crystal & space group & case & method & result \\
\hline
Cs$_{2}$Ag$_{2}$TiSe$_{4}$ & P4$_{2}$/mcm & - & DFT-PBE & ρ$_{calc}$ 4.90 g/cm³; energy relative to competing phases -54 meV per atom; cohesive energy 3.44 eV atom⁻¹ \\
La2GeI2 & Pmmn & - & r2SCAN+rVV10 & ρ$_{calc}$ 5.34 g/cm³; energy relative to competing phases 61 meV per atom; cohesive energy 4.51 eV atom⁻¹ \\
SrAuP & P63/mmc & - & DFT-HSE06 & ρ$_{calc}$ 7.55 g/cm³; energy relative to competing phases -115 meV per atom \\
sodium lutetium tetrafluoride & I4$_{1}$/amd & - & DFT-r2SCAN & ρ$_{calc}$ 6.05 g/cm³; energy relative to competing phases 18 meV per atom; cohesive energy 5.42 eV atom⁻¹ \\
TiCuAs & Pnma & - & DFT-r2SCAN & ρ$_{calc}$ 7.15 g/cm³; cohesive energy 4.38 eV atom⁻¹; Fermi-level density of states 0.251 per eV per atom \\
VIrSi & Pnma & ISPIN = 1 & DFT-r2SCAN & ρ$_{calc}$ 11.01 g/cm³; cohesive energy 6.20 eV atom⁻¹; Fermi-level density of states 0.31 per eV per atom \\
NiV$_{2}$Te$_{2}$O$_{10}$ & P$\bar{1}$ & - & r2SCAN+U & ρ$_{calc}$ 5.35 g/cm³ \\
K$_{2}$SnO$_{2}$F$_{2}$ & I4/mmm & - & r2SCAN+rVV10 & ρ$_{calc}$ 4.12 g/cm³; energy relative to competing phases 72 meV per atom; cohesive energy 4.29 eV atom⁻¹ \\
Ba$_{2}$Mn$_{2}$Bi$_{2}$O & P6$_{3}$/mmc & - & r2SCAN+rVV10 & ρ$_{calc}$ 6.85 g/cm³; energy relative to competing phases -38 meV per atom; cohesive energy 4.03 eV atom⁻¹ \\
Na2SnO2 & C2/m & - & DFT-PBE & ρ$_{calc}$ 3.56 g/cm³; energy relative to competing phases 42 meV per atom; cohesive energy 3.71 eV atom⁻¹ \\
Tl$_{2}$AgSbSe$_{4}$ & I$\bar{4}$2m & - & r2SCAN+rVV10 & ρ$_{calc}$ 7.18 g/cm³; cohesive energy 2.98 eV atom⁻¹ \\
KMg$_{2}$Cd$_{2}$P$_{3}$ & R$\bar{3}$m & - & r2SCAN+rVV10 & ρ$_{calc}$ 3.57 g/cm³; energy relative to competing phases 38 meV per atom; cohesive energy 2.76 eV atom⁻¹ \\
CsAlF4 & I41/a & - & DFT-r2SCAN & ρ$_{calc}$ 3.29 g/cm³; cohesive energy 4.88 eV atom⁻¹ \\
LaSbAs & C2/m & - & r2SCAN+rVV10 & ρ$_{calc}$ 6.74 g/cm³; energy relative to competing phases 41 meV per atom; cohesive energy 4.54 eV atom⁻¹; Fermi-level density of states 0.14 per eV per atom \\
Co$_{2}$Si$_{3}$ & P$\bar{4}$c2 & - & DFT-r2SCAN & ρ$_{calc}$ 5.63 g/cm³; energy relative to competing phases 264 meV per atom; cohesive energy 4.86 eV atom⁻¹; Fermi-level density of states 0.50 per eV per atom \\
RbLi3BeO3 & Aem2, No. 39 & - & DFT-r2SCAN & ρ$_{calc}$ 3.13 g/cm³; energy relative to competing phases 12 meV per atom; cohesive energy 4.32 eV atom⁻¹ \\